Relaxed structures from a DFT study of S on P's site at the In core of the 30° Shockley partial in InP (F-43m)

They can include metastable forms and reference structures, such as a clean host or a free molecule. Learned potentials proposed many of the starting structures, and made any amorphous part.

The defect in the dipole's cell (In288P287S, charge -1), relaxed in r2SCAN:
576
Lattice="22.3452 -20.4671 0.9988 21.172 20.4671 -0.9253 0 0 16.707" pbc="T T T"
P 13.004 9.792 -0.406
In 27.539 7.226 -0.252
P 27.511 9.778 -0.256
In 15.432 10.631 -0.275
In 29.904 10.647 -0.34
P 17.894 6.387 -0.227
P 25.139 6.374 -0.196
In 20.311 7.226 -0.191
P 20.284 9.782 -0.206
In 22.695 10.629 -0.201
P 15.465 13.195 -0.249
P 22.699 13.184 -0.16
In 17.89 14.04 -0.17
In 25.104 14.037 -0.196
In 25.212 3.82 -0.136
P 17.966 16.599 -0.074
P 25.131 16.591 -0.11
In 20.39 17.467 -0.052
In 15.857 0.442 0.036
In 22.937 0.413 0.023
P 13.52 -0.48 0.141
In 27.995 -2.985 0.235
In 13.548 -3.032 0.294
P 30.528 -7.224 0.391
P 32.977 -3.739 0.371
In 11.177 -6.563 0.486
In 32.948 -6.323 0.485
P 11.226 -4.049 0.497
P 8.738 -7.282 0.622
In 6.347 -3.004 0.743
In 35.418 -2.938 0.856
P 6.392 -0.442 0.877
In 4.059 0.47 0.997
P 42.959 -0.44 1.103
In 40.567 0.421 1.172
P 4.402 3.004 1.245
P 35.622 -0.403 1.291
In 6.858 3.833 1.307
P 6.92 6.391 1.419
In 35.932 3.901 1.529
P 9.973 -0.637 1.643
P 35.972 6.445 1.563
In 9.36 7.208 1.617
P 11.89 2.923 1.719
P 33.536 3.107 1.678
In 31.139 7.293 1.71
P 31.132 9.833 1.728
In 11.794 10.673 1.665
In 14.301 3.825 1.845
P 14.242 6.383 1.763
P 28.761 6.387 1.825
P 16.652 9.787 1.824
In 26.308 10.629 1.841
In 28.818 3.83 1.893
P 21.524 6.376 1.904
In 16.666 7.228 1.851
In 23.932 7.224 1.895
P 23.903 9.779 1.884
In 19.072 10.631 1.882
P 19.091 13.19 1.921
P 26.305 13.183 1.878
In 21.506 14.043 1.938
P 31.261 -0.46 1.984
P 19.185 2.975 1.955
P 26.427 2.968 1.953
In 21.595 3.821 1.969
P 21.567 16.602 2.033
In 23.978 17.469 2.005
P 24.174 -0.443 2.108
In 12.244 0.414 2.145
In 19.346 0.426 2.134
In 26.571 0.413 2.073
In 21.93 -16.619 2.247
P 16.948 -0.428 2.185
P 19.517 -17.484 2.294
P 22.002 -14.062 2.334
In 24.421 -13.211 2.34
In 21.996 -6.392 2.338
P 21.928 -3.837 2.262
In 17.102 -2.979 2.299
In 24.34 -2.994 2.27
In 33.508 0.639 2.338
In 17.208 -13.186 2.4
P 24.443 -10.652 2.37
P 17.203 -10.635 2.426
In 19.613 -9.79 2.375
In 26.865 -9.808 2.415
P 19.584 -7.236 2.357
P 26.854 -7.248 2.384
In 14.754 -6.402 2.447
P 14.71 -3.848 2.408
P 29.228 -3.84 2.356
In 31.649 -2.964 2.397
In 29.277 -6.399 2.46
In 9.963 -3.099 2.483
P 31.725 -10.682 2.56
In 12.376 -9.812 2.568
P 12.358 -7.267 2.609
P 34.162 -7.216 2.6
In 7.532 -6.433 2.719
In 36.597 -6.403 2.83
P 7.56 -3.885 2.781
In 7.824 0.43 2.809
P 36.66 -3.842 2.925
In 39.107 -3.013 3.021
P 2.972 -0.439 3.104
P 39.371 -0.462 3.242
In 0.585 0.435 3.164
In 36.983 0.369 3.357
P 8.131 2.93 3.378
P 37.098 2.957 3.57
In 10.59 3.725 3.748
P 10.582 6.311 3.727
In 34.773 7.278 3.668
In 32.374 3.982 3.797
P 32.347 6.51 3.791
In 12.998 7.213 3.834
P 13.005 9.789 3.772
In 29.923 10.66 3.831
In 27.552 7.239 3.918
P 27.525 9.792 3.918
In 15.429 10.635 3.903
P 15.455 13.2 3.931
P 15.527 2.971 3.972
P 30.035 2.964 3.959
In 17.952 3.817 4.028
In 25.216 3.823 4.037
P 17.887 6.375 3.952
P 25.152 6.378 3.978
In 20.305 7.222 3.987
P 20.286 9.78 3.971
In 22.698 10.633 3.976
P 22.715 13.192 4.015
In 17.881 14.039 4.012
In 25.124 14.051 3.981
In 30.116 0.383 4.11
P 22.818 2.969 4.063
P 17.945 16.598 4.116
P 25.191 16.612 4.064
In 20.366 17.462 4.13
P 27.729 -0.454 4.197
P 20.583 -0.438 4.208
In 15.658 0.426 4.235
In 22.975 0.418 4.189
P 23.123 -17.474 4.334
In 25.547 -16.612 4.34
In 20.72 -2.989 4.346
In 18.318 -16.626 4.396
P 25.626 -14.055 4.432
In 20.799 -13.207 4.429
P 23.207 -7.243 4.434
In 18.38 -6.392 4.449
P 18.319 -3.84 4.38
P 25.561 -3.847 4.377
In 27.98 -2.998 4.42
P 13.221 -0.435 4.368
P 18.39 -14.065 4.473
In 28.054 -13.209 4.499
P 20.812 -10.648 4.461
P 28.089 -10.646 4.515
In 16.004 -9.794 4.526
In 23.228 -9.8 4.456
P 15.977 -7.246 4.518
In 25.627 -6.404 4.461
P 32.989 -3.73 4.543
In 13.477 -2.983 4.474
P 13.603 -10.651 4.622
In 30.518 -9.797 4.628
P 30.531 -7.221 4.567
In 11.113 -6.354 4.671
In 32.952 -6.316 4.659
P 11.06 -3.766 4.691
P 8.733 -7.257 4.797
In 6.434 -2.998 4.912
In 35.455 -2.976 5.024
P 6.736 -0.44 5.003
In 4.293 0.429 5.139
In 33.593 0.651 5.137
P 42.881 -0.444 5.294
In 40.494 0.426 5.374
P 4.439 2.984 5.412
P 35.836 -0.472 5.488
In 6.881 3.817 5.462
P 6.931 6.381 5.583
In 35.955 3.902 5.672
P 35.981 6.447 5.738
In 9.364 7.207 5.784
In 11.793 10.673 5.839
P 11.84 2.885 5.925
P 33.567 3.106 5.854
P 14.229 6.361 5.945
In 31.136 7.301 5.896
P 31.13 9.84 5.911
In 14.27 3.794 6.035
In 28.811 3.833 6.027
P 28.758 6.391 5.999
In 16.655 7.216 6.027
P 16.648 9.779 5.998
In 26.309 10.621 6.017
P 19.193 2.975 6.128
P 26.42 2.969 6.13
In 21.603 3.82 6.145
P 21.528 6.375 6.079
In 23.937 7.221 6.067
P 23.903 9.775 6.06
In 19.07 10.625 6.056
P 19.095 13.185 6.093
P 26.3 13.174 6.06
In 21.509 14.043 6.109
P 31.469 -0.382 6.181
P 21.575 16.602 6.196
In 23.985 17.478 6.161
P 16.968 -0.436 6.282
P 24.149 -0.446 6.302
In 19.361 0.426 6.269
In 26.536 0.415 6.272
In 21.922 -16.615 6.429
P 21.924 -3.839 6.449
P 19.51 -17.481 6.473
P 22 -14.057 6.511
In 24.416 -13.199 6.518
P 24.445 -10.641 6.546
P 19.583 -7.236 6.542
In 21.995 -6.393 6.52
P 14.71 -3.856 6.535
P 29.257 -3.815 6.528
In 17.101 -2.986 6.455
In 24.336 -2.997 6.451
In 17.212 -13.183 6.573
P 17.205 -10.633 6.61
In 19.615 -9.789 6.555
In 26.869 -9.797 6.595
P 26.865 -7.235 6.56
In 14.759 -6.407 6.604
In 29.29 -6.38 6.635
In 31.679 -2.911 6.567
In 12.097 0.4 6.564
P 31.726 -10.683 6.734
In 12.374 -9.817 6.702
P 12.36 -7.272 6.698
P 34.159 -7.217 6.776
In 7.528 -6.451 6.908
In 9.927 -3.095 6.919
In 36.593 -6.405 7.019
P 7.529 -3.906 7.002
P 36.646 -3.844 7.13
In 39.086 -2.999 7.21
P 3.003 -0.427 7.193
In 7.681 0.45 7.234
In 0.609 0.436 7.28
P 39.308 -0.443 7.464
In 36.921 0.452 7.604
P 8.086 2.968 7.58
P 9.929 -0.628 7.75
P 37.102 3.008 7.753
In 34.763 7.293 7.831
In 10.56 3.745 7.941
In 32.355 3.918 7.931
P 10.573 6.326 7.906
P 13.004 9.793 7.948
P 32.355 6.465 7.959
In 12.994 7.218 8.01
In 29.909 10.641 8.013
P 15.557 2.975 8.144
P 30.001 3.001 8.127
P 17.895 6.387 8.126
In 27.548 7.22 8.097
P 20.285 9.782 8.148
P 27.515 9.773 8.098
In 15.432 10.631 8.079
P 15.465 13.195 8.107
In 30.173 0.452 8.207
P 22.817 2.967 8.245
In 17.968 3.835 8.199
In 25.221 3.819 8.219
P 25.145 6.373 8.159
In 20.311 7.226 8.161
In 22.696 10.628 8.151
P 22.699 13.184 8.193
In 17.89 14.039 8.183
In 25.104 14.036 8.157
P 25.131 16.59 8.243
P 27.785 -0.436 8.343
P 17.966 16.599 8.278
In 20.39 17.467 8.301
P 20.536 -0.432 8.393
In 15.857 0.442 8.389
In 22.939 0.414 8.377
P 23.131 -17.475 8.502
In 25.557 -16.614 8.5
In 20.702 -2.984 8.523
P 13.519 -0.48 8.495
In 18.335 -16.615 8.578
P 18.395 -14.056 8.65
P 25.629 -14.057 8.599
In 20.805 -13.202 8.608
P 20.82 -10.645 8.638
In 23.234 -9.796 8.635
P 23.216 -7.239 8.611
In 18.365 -6.386 8.627
In 25.635 -6.396 8.637
P 18.295 -3.831 8.559
P 25.575 -3.838 8.551
In 13.548 -3.032 8.648
In 27.994 -2.984 8.586
In 28.06 -13.221 8.666
P 28.09 -10.655 8.689
In 15.988 -9.788 8.701
P 15.957 -7.235 8.699
P 30.527 -7.226 8.744
P 32.973 -3.741 8.719
P 13.576 -10.623 8.798
In 30.517 -9.801 8.804
In 11.177 -6.563 8.839
In 32.947 -6.325 8.837
P 11.226 -4.049 8.851
P 8.74 -7.287 8.976
In 6.348 -3.004 9.095
In 35.41 -2.938 9.204
P 6.392 -0.442 9.23
In 4.06 0.47 9.351
P 42.961 -0.44 9.457
In 40.569 0.423 9.52
P 35.621 -0.397 9.639
P 4.402 3.005 9.6
In 6.858 3.834 9.661
P 6.92 6.392 9.773
In 35.945 3.908 9.852
P 35.975 6.45 9.902
P 9.973 -0.637 9.998
P 33.536 3.142 10.025
In 9.36 7.209 9.971
In 11.794 10.675 10.019
P 11.89 2.923 10.072
P 14.242 6.383 10.116
In 31.144 7.289 10.055
P 31.134 9.83 10.088
In 14.3 3.825 10.198
In 28.826 3.829 10.238
P 28.765 6.386 10.184
In 16.666 7.228 10.204
In 23.932 7.225 10.245
P 16.652 9.787 10.178
P 23.903 9.78 10.237
In 19.072 10.631 10.235
In 26.309 10.629 10.191
P 26.305 13.183 10.23
P 31.264 -0.455 10.333
P 19.185 2.975 10.308
P 26.434 2.969 10.314
In 21.595 3.822 10.321
P 21.524 6.376 10.257
P 19.092 13.19 10.275
In 21.506 14.044 10.291
In 26.574 0.413 10.423
P 21.567 16.602 10.386
In 23.978 17.469 10.357
P 16.947 -0.427 10.539
P 24.176 -0.441 10.463
In 12.244 0.414 10.499
In 19.346 0.427 10.487
In 21.934 -16.618 10.605
P 21.929 -3.836 10.616
In 24.341 -2.993 10.623
In 33.501 0.677 10.617
P 19.522 -17.484 10.652
P 22.004 -14.06 10.688
In 17.211 -13.183 10.745
In 24.422 -13.209 10.694
P 24.444 -10.65 10.724
In 19.614 -9.789 10.727
P 19.585 -7.235 10.71
P 26.856 -7.246 10.737
In 21.997 -6.391 10.692
P 29.23 -3.836 10.709
In 17.102 -2.979 10.652
In 31.652 -2.962 10.746
P 17.204 -10.633 10.777
In 26.867 -9.806 10.769
In 14.754 -6.402 10.8
In 29.279 -6.396 10.812
P 14.71 -3.848 10.761
In 9.963 -3.099 10.836
P 31.726 -10.68 10.914
In 12.376 -9.812 10.917
P 12.358 -7.266 10.963
P 34.163 -7.213 10.954
In 7.532 -6.434 11.07
P 7.56 -3.885 11.134
In 36.597 -6.398 11.183
In 7.824 0.431 11.163
P 36.657 -3.833 11.277
In 39.109 -3.015 11.373
P 2.973 -0.439 11.458
In 0.586 0.436 11.517
P 39.373 -0.462 11.593
In 36.987 0.357 11.706
P 8.131 2.931 11.732
P 37.085 2.949 11.909
In 34.783 7.283 12.001
In 10.591 3.725 12.102
In 32.328 4.008 12.078
P 10.583 6.312 12.08
P 13.005 9.79 12.125
P 32.355 6.519 12.161
In 12.999 7.214 12.187
In 29.92 10.664 12.183
P 15.526 2.971 12.325
P 30.037 2.956 12.331
P 17.887 6.375 12.305
P 25.148 6.38 12.331
In 20.304 7.222 12.34
In 27.546 7.244 12.265
P 20.286 9.78 12.324
P 27.522 9.796 12.272
In 15.429 10.637 12.256
In 22.698 10.633 12.328
P 15.456 13.203 12.283
In 25.123 14.052 12.333
P 22.815 2.969 12.417
In 17.951 3.817 12.381
In 25.212 3.825 12.388
P 22.715 13.192 12.368
In 17.881 14.039 12.366
P 25.191 16.613 12.417
In 22.974 0.418 12.542
In 30.119 0.37 12.465
P 17.946 16.599 12.469
In 20.367 17.462 12.482
P 27.73 -0.452 12.551
P 20.582 -0.438 12.561
In 15.658 0.426 12.589
P 23.125 -17.473 12.691
In 18.32 -16.625 12.748
In 25.549 -16.611 12.695
P 18.318 -3.84 12.733
P 25.563 -3.846 12.731
In 20.719 -2.989 12.699
P 13.22 -0.435 12.722
P 18.385 -14.065 12.824
P 25.627 -14.054 12.787
In 20.799 -13.207 12.782
P 20.811 -10.648 12.814
In 23.228 -9.8 12.809
P 23.208 -7.242 12.788
In 18.38 -6.393 12.802
In 25.628 -6.403 12.815
In 13.477 -2.983 12.828
In 27.982 -2.998 12.774
In 28.054 -13.208 12.853
P 28.09 -10.644 12.869
In 16.006 -9.794 12.877
P 15.976 -7.247 12.872
P 30.532 -7.217 12.921
P 32.988 -3.723 12.898
P 13.603 -10.649 12.974
In 30.519 -9.794 12.982
In 11.113 -6.354 13.025
In 32.952 -6.314 13.014
P 11.06 -3.767 13.045
P 8.732 -7.254 13.151
In 6.434 -2.998 13.264
In 35.453 -2.974 13.379
P 6.736 -0.44 13.356
In 33.583 0.611 13.415
In 4.293 0.429 13.493
P 42.88 -0.444 13.647
In 40.494 0.426 13.727
P 35.835 -0.457 13.845
P 4.44 2.984 13.766
In 6.882 3.818 13.816
P 6.931 6.381 13.936
In 36.032 3.92 14.019
P 35.961 6.449 14.091
In 9.365 7.208 14.138
S 33.561 3.153 14.209
In 11.794 10.674 14.192
P 11.841 2.886 14.278
P 14.229 6.361 14.298
In 31.118 7.312 14.25
P 31.127 9.847 14.264
In 14.271 3.794 14.389
In 28.795 3.847 14.381
P 21.525 6.375 14.432
P 28.747 6.399 14.352
In 16.655 7.217 14.38
In 23.933 7.223 14.42
P 16.649 9.779 14.351
P 23.901 9.777 14.413
In 19.07 10.625 14.41
In 26.306 10.624 14.37
P 19.095 13.185 14.447
P 26.298 13.176 14.414
P 31.481 -0.357 14.546
P 19.191 2.975 14.481
P 26.413 2.969 14.481
In 21.599 3.821 14.497
In 21.509 14.043 14.462
P 21.575 16.602 14.55
In 23.985 17.478 14.515
P 16.967 -0.436 14.635
In 19.36 0.425 14.622
In 26.534 0.414 14.625
P 24.148 -0.447 14.655
P 19.504 -17.481 14.828
In 21.92 -16.614 14.783
P 21.924 -3.841 14.802
In 17.101 -2.987 14.808
In 24.336 -2.998 14.805
P 21.998 -14.056 14.865
In 17.211 -13.189 14.926
In 24.416 -13.197 14.872
P 24.446 -10.639 14.9
In 19.611 -9.794 14.909
In 26.871 -9.794 14.949
P 19.58 -7.239 14.895
P 26.869 -7.231 14.914
In 21.993 -6.396 14.874
P 14.709 -3.857 14.888
P 29.267 -3.803 14.883
In 31.692 -2.9 14.93
In 12.097 0.401 14.918
P 17.199 -10.639 14.963
In 14.759 -6.408 14.958
In 29.295 -6.372 14.99
P 31.727 -10.682 15.087
In 12.375 -9.818 15.055
P 12.36 -7.273 15.052
P 34.16 -7.215 15.13
In 7.526 -6.448 15.261
In 9.926 -3.095 15.273
In 36.594 -6.403 15.371
P 7.528 -3.904 15.355
P 36.646 -3.841 15.483
P 3.003 -0.427 15.546
In 39.088 -3 15.564
In 0.609 0.436 15.634
In 7.681 0.45 15.588
P 39.308 -0.443 15.817
P 8.087 2.968 15.933
In 36.92 0.439 15.974
P 9.93 -0.627 16.103
P 37.077 3 16.118
In 34.771 7.296 16.205
In 10.561 3.745 16.295
P 10.573 6.326 16.259
P 32.356 6.478 16.302
In 32.311 3.952 16.384
In 12.995 7.218 16.363
P 15.556 2.975 16.498
P 29.985 2.993 16.469
In 30.169 0.443 16.582
P 22.811 2.966 16.597
In 17.967 3.835 16.553
P 20.535 -0.433 16.746
P 27.78 -0.436 16.696
P 23.131 -17.475 16.854
In 18.324 -16.618 16.933
In 25.557 -16.614 16.853
P 18.295 -3.833 16.912
P 25.576 -3.838 16.905
In 20.701 -2.985 16.877
P 18.388 -14.06 17.006
P 25.629 -14.057 16.952
In 20.801 -13.205 16.962
In 28.06 -13.221 17.019
P 28.09 -10.654 17.043
P 20.817 -10.647 16.992
In 23.232 -9.798 16.988
P 23.215 -7.241 16.965
In 18.364 -6.388 16.98
In 25.634 -6.396 16.99
In 15.989 -9.789 17.058
P 15.956 -7.237 17.052
P 13.576 -10.623 17.152
In 30.517 -9.801 17.157
